{"compound": "OH-terminated amorphous SiO₂ (4.1 OH nm⁻²)", "system": "reaction [C2H3O2]* + Mo(PhEt)2 → [C2H3O2]Mo(PhEt)* + PhEt (Mo(PhEt)2 = bis(ethylbenzene)molybdenum) at a full inhibitor layer of acetic acid (bound by AcOH + OH* → C2H3O2* + H2O; 3.4 per nm²), less one molecule per cell,, 1.45 nm² supercell, gas pressure 10 Pa", "method": "transition-state theory on rev-vdW-DF2//r2SCAN+rVV10", "remark": "not checked against measurements; a structure isn't fully relaxed; from a constrained structure, not a true saddle; one patch of a glass that a learned potential made; the constraint may raise the top; the products lie above the transition state; the separated products may be too high; the slab has a lower form; with estimated vibrations", "log10 of the net rate per site in s⁻¹, ignoring competing reactions (150 °C)": -17.0, "log10 of the net rate per site in s⁻¹, ignoring competing reactions (250 °C)": -13.6, "log10 of the net rate per site in s⁻¹, ignoring competing reactions (350 °C)": -11.4}